compound	system	theory	mean internuclear distance r of the bonds taking part in the stretch [Å]
α-cristobalite SiO2(101) with a single-silanol density of 4.9 nm⁻²	band of the Si-O stretch of OH bonded to Si (mixed with the motion of the slab's own bonds; the higher in wavenumber of 2 such; one mode per cell) at the reacting site before the step O-HfCl3* + H2O2 → O-HfCl2(OOH)* + HCl (earlier: HfCl4 binds at O-H and loses Cl as HCl), 1.6 nm² supercell	rev-vdW-DF2	1.625